At the r2SCAN+U+rVV10 level, CrCl3 (space group R-3) shows a M_tot (monolayer) of 3 μB per formula unit, a layer thickness d (between outermost atomic centres) of 2.67 Å, a lattice strain on going from bulk to free-standing monolayer of 0.0 %, a bulk layer spacing d of 5.75 Å and a shortest interatomic distance between layers of 3.64 Å. At the PBE0 level, Al on Si's site next to Ga on Si's site in α-quartz SiO2 (space group P3221) shows a binding energy of the complex (energy cost of separating the pair) for (Al_Si-Ga_Si)⁰ from Al_Si⁰ + Ga_Si⁰ of 0.59 eV, a binding energy of the complex (energy cost of separating the pair) for (Al_Si-Ga_Si)⁻ from Al_Si⁻ + Ga_Si⁰ of 0.71 eV and a binding energy of the complex (energy cost of separating the pair) for (Al_Si-Ga_Si)²⁻ from Al_Si⁻ + Ga_Si⁻ of -1.30 eV. At the r²SCAN level, hafnium-site yttrium paired with oxygen-site fluorine in ferroelectric orthorhombic HfO₂ shows a binding energy of the complex (energy cost of separating the pair) for (F_O-Y_Hf)⁺ from F_O⁺ + Y_Hf⁰ of 0.27 eV and a binding energy of the complex (energy cost of separating the pair) for (F_O-Y_Hf)⁰ from F_O⁺ + Y_Hf⁻ of 0.42 eV. According to r2SCAN+rVV10, the (110) face of Cd(NH₃)₂B₆O₁₀N₂H₆ (space group Fdd2) (terminated by H (out of NH₄B₂O₂) over a half-occupied layer of O, B, NH₃B₂O₂ (out of NH₄B₂O₂) and H₂O₂) has a calculated surface gap of 3.62 eV. According to HSE06, lithium-site manganese in Li₃NbO₄ (space group P2/c) (2f position, fractional coordinates 0.5, 0.87, 0.25) (remark: further charges may be stable) has a triple donor level (3+/2+) above Ev of 1.92 eV, a triple donor level (3+/2+) below Ec of 3.56 eV, a double donor level (2+/+) above Ev of 2.69 eV and a double donor level (2+/+) below Ec of 2.79 eV. At the HSE06 level, the (310) surface of MgFe2O4 (space group Fd-3m) (ending in half a plane of FeO2 over O, from the bulk band edges) shows an E_vac − E_CBM of 4.01 eV. According to r2SCAN+rVV10, the (011) face of CHKN₂ (space group P2₁2₁2₁) (terminated by H over H and N, from the bulk band edges) has an ionization potential of 5.11 eV. According to r2SCAN+U+rVV10, NiCo3O8 (space group R-3m) has a M_tot (monolayer) of 1 μB per formula unit, a layer thickness d (between outermost atomic centres) of 1.87 Å, a lattice strain on going from bulk to free-standing monolayer of -0.2 %, a bulk layer spacing d of 4.37 Å and a shortest interatomic distance between layers of 2.97 Å.